{"compound": "LaF3(0001)", "system": "reaction La* + F* + CF3COOH(g) → La(CF3COO)* + HF(g) at a top La atom (originally bonded to 9 F), surface area of 1.33 nm² per cell", "method": "ωB97M-V//r2SCAN+rVV10", "remark": "not checked against measurements", "reaction energy of ligand uptake [eV]": -0.33}
{"compound": "bare (111) facet of bixbyite-structured Y2O3", "system": "reaction YCl3* + PEt3(g) → YCl3(PEt3)* at a top Y atom (originally bonded to 5 O), surface area of 1.94 nm² per cell", "method": "RPBE//r2SCAN+rVV10", "remark": "not checked against measurements; a state may be metastable", "reaction energy of ligand uptake [eV]": 0.18}
{"compound": "ScF3(100) at its sixfold site", "system": "reaction Sc(NMe2)* + F* + Ga(NMe2)3(g) → Sc(NMe2)2* + GaF(NMe2)2(g) at a top Sc atom (originally bonded to 6 F), 1.62 nm² cell", "method": "r2SCAN+rVV10", "remark": "not checked against measurements; a state may be metastable", "reaction energy of ligand uptake [eV]": 0.61}
{"compound": "CuBr(110)", "system": "reaction Cu(PMe3)* + PMe3(g) → Cu(PMe3)2* at a top Cu atom (originally bonded to 3 Br), surface area of 1.78 nm² per cell", "method": "r2SCAN+rVV10", "remark": "not checked against measurements; a state may be metastable; the whole slab distorted, so it may not be the real surface", "reaction energy of ligand uptake [eV]": -1.21}
{"compound": "PbF2(111) in the β phase", "system": "reaction Pb(acac)* + F* + Sn(acac)2(g) → Pb(acac)2* + SnF(acac)(g) at a top Pb atom (originally bonded to 7 F), surface area of 1.35 nm² per cell", "method": "HSE06-D3(BJ)//r2SCAN+rVV10", "remark": "not checked against measurements; a state may be metastable; may include a rearrangement of the surface", "reaction energy of ligand uptake [eV]": -0.26}
{"compound": "(01-12) FeF3 at the fivefold site", "system": "reaction Fe* + F* + Hacac(g) → Fe(acac)* + HF(g) at a top Fe atom (originally bonded to 5 F), surface area of 1.33 nm² per cell", "method": "RPBE//r2SCAN+rVV10", "remark": "not checked against measurements", "reaction energy of ligand uptake [eV]": 0.14}
{"compound": "fluorinated anatase TiO2 (101) slab with 10.3 F atoms per square nanometre", "system": "reaction Ti(NMe2)3* + F* + Ga(NMe2)3(g) → Ti(NMe2)4* + GaF(NMe2)2(g) at a top Ti atom (originally bonded to 4 O and 2 F), surface area of 1.16 nm² per cell", "method": "rev-vdW-DF2//r2SCAN+rVV10", "remark": "not checked against measurements; a state may be metastable", "reaction energy of ligand uptake [eV]": 1.26}
{"compound": "YF3(010) with an extra YF3 formula unit", "system": "reaction Y* + F* + SiCl4(g) → YCl* + SiFCl3(g) at the added Y atom (originally bonded to 6 F), surface area of 1.66 nm² per cell", "method": "rev-vdW-DF2//r2SCAN+rVV10", "remark": "not checked against measurements", "reaction energy of ligand uptake [eV]": -0.37}
{"compound": "glassy AlF3", "system": "reaction Al(CO)* + CO(g) → Al(CO)2* at a top Al atom (originally bonded to 5 F), surface area of 1.39 nm² per cell", "method": "HSE06-D3(BJ)//r2SCAN+rVV10", "remark": "not checked against measurements; a state may be metastable; one site of one small amorphous model", "reaction energy of ligand uptake [eV]": 0.19}
{"compound": "CuCl2(001)", "system": "reaction Cu* + Cl* + Htfac(g) → Cu(tfac)* + HCl(g) (tfac = trifluoroacetylacetonate) at a top Cu atom (originally bonded to 4 Cl), surface area of 1.67 nm² per cell", "method": "rev-vdW-DF2//r2SCAN+rVV10", "remark": "not checked against measurements; a lower magnetic state may exist; its electronic state is in doubt", "reaction energy of ligand uptake [eV]": 1.19}
{"compound": "β-ZrF4(100) with one added ZrF4 unit", "system": "reaction Zr(OiPr)2* + F* + iPrOH(g) → Zr(OiPr)3* + HF(g) at the added Zr atom (originally bonded to 6 F), 1.54 nm² cell", "method": "rev-vdW-DF2//r2SCAN+rVV10", "remark": "not checked against measurements; a state may be metastable", "reaction energy of ligand uptake [eV]": 0.37}
{"compound": "GaF3(01-12) surface at a six-coordinate site", "system": "reaction Ga(OCH3)2* + F* + Si(CH3)3(OCH3)(g) → Ga(OCH3)3* + SiF(CH3)3(g) at a top Ga atom (originally bonded to 6 F), surface area of 2.01 nm² per cell", "method": "r2SCAN+rVV10", "remark": "not checked against measurements; a state may be metastable", "reaction energy of ligand uptake [eV]": -0.19}
{"compound": "MnCl2(10-14)", "system": "reaction Mn* + Cl* + H(Me2amd)(g) → Mn(Me2amd)* + HCl(g) (Me2amd = N,N'-dimethylacetamidinate) at a top Mn atom (originally bonded to 5 Cl), 1.58 nm² cell", "method": "rev-vdW-DF2//r2SCAN+rVV10", "remark": "not checked against measurements", "reaction energy of ligand uptake [eV]": 0.41}
{"compound": "fluorinated rutile SnO2(110), with 9.3 F per nm²", "system": "reaction Sn(dmae)* + F* + Hdmae(g) → Sn(dmae)2* + HF(g) (dmae = 2-dimethylaminoethoxide) at a top Sn atom (originally bonded to 5 O and 1 F), 1.29 nm² cell", "method": "HSE06-D3(BJ)//r2SCAN+rVV10", "remark": "not checked against measurements; a ligand is more a radical than an anion; a state may be metastable; its electronic state is in doubt; sensitive to the slab's thickness", "reaction energy of ligand uptake [eV]": 1.98}
{"compound": "BaF2(111)", "system": "reaction Ba(CH3)* + F* + Al(CH3)3(g) → Ba(CH3)2* + AlF(CH3)2(g) at a top Ba atom (originally bonded to 7 F), surface area of 1.48 nm² per cell", "method": "RPBE//r2SCAN+rVV10", "remark": "not checked against measurements", "reaction energy of ligand uptake [eV]": 1.17}
{"compound": "MgCl2(10-14)", "system": "reaction Mg(SCH3)* + Cl* + CH3SH(g) → Mg(SCH3)2* + HCl(g) at a top Mg atom (originally bonded to 5 Cl), 1.56 nm² cell", "method": "r2SCAN+rVV10", "remark": "not checked against measurements", "reaction energy of ligand uptake [eV]": 0.69}
{"compound": "fluorinated (-111) facet of m-ZrO2 carrying 18.0 F per square nanometre", "system": "reaction Zr(NMe2)3* + F* + HNMe2(g) → Zr(NMe2)4* + HF(g) at a top Zr atom (originally bonded to 6 F; already out on the surface, 6.4 Å from its lattice site), on a reconstructed surface, cell area 1.33 nm²", "method": "HSE06-D3(BJ)//r2SCAN+rVV10", "remark": "not checked against measurements; includes a rearrangement of the surface; the surface has many rebuilt forms, and lower ones may exist; the surface is metastable, as it has a lower form", "reaction energy of ligand uptake [eV]": 0.81}
{"compound": "CaF2(111)", "system": "reaction Ca* + PMe3(g) → Ca(PMe3)* at a top Ca atom (originally bonded to 7 F), surface area of 1.52 nm² per cell", "method": "rev-vdW-DF2//r2SCAN+rVV10", "remark": "not checked against measurements", "reaction energy of ligand uptake [eV]": -0.54}
{"compound": "CrF3(01-12) at its fivefold site", "system": "reaction Cr* + F* + SiCl4(g) → CrCl* + SiFCl3(g) at a top Cr atom (originally bonded to 5 F), 1.27 nm² cell", "method": "r2SCAN+rVV10", "remark": "not checked against measurements; a state may be metastable", "reaction energy of ligand uptake [eV]": -0.72}
{"compound": "LaCl3(10-10)", "system": "reaction La* + SMe2(g) → La(SMe2)* at a top La atom (originally bonded to 8 Cl), surface area of 1.96 nm² per cell", "method": "r2SCAN+rVV10", "remark": "not checked against measurements", "reaction energy of ligand uptake [eV]": -1.02}
{"compound": "GaN(0001) with 0.75 ML Cl (relative to top-layer Ga)", "system": "reaction Ga(OiPr)* + Cl* + iPrOH(g) → Ga(OiPr)2* + HCl(g) at a top Ga atom (originally bonded to 3 N and 2 Cl), surface area of 1.05 nm² per cell", "method": "ωB97M-V//r2SCAN+rVV10", "remark": "not checked against measurements; a state may be metastable; the polar slab has an unscreened field", "reaction energy of ligand uptake [eV]": 0.70}
{"compound": "amorphous HfOF2", "system": "reaction Hf(C2H5)* + F* + C2H6(g) → Hf(C2H5)2* + HF(g) at a top Hf atom (originally bonded to 6 F), 1.39 nm² cell", "method": "HSE06-D3(BJ)//r2SCAN+rVV10", "remark": "not checked against measurements; a state may be metastable; one site of one small amorphous model", "reaction energy of ligand uptake [eV]": 2.13}
{"compound": "SnF4(001)", "system": "reaction Sn* + F* + NH3(g) → Sn(NH2)* + HF(g) at a top Sn atom (originally bonded to 6 F), 1.65 nm² cell", "method": "ωB97M-V//r2SCAN+rVV10", "remark": "not checked against measurements", "reaction energy of ligand uptake [eV]": 0.02}
{"compound": "CoO(100) at zero adsorbate coverage", "system": "reaction CoCl2(CO)* + CO(g) → CoCl2(CO)2* at a top Co atom (originally bonded to 5 O), surface area of 1.42 nm² per cell", "method": "r2SCAN+rVV10", "remark": "not checked against measurements; a state is an ion pair, not a neutral adsorbed molecule; a state may be metastable; another spin state is close in energy; its electronic state is in doubt", "reaction energy of ligand uptake [eV]": -0.82}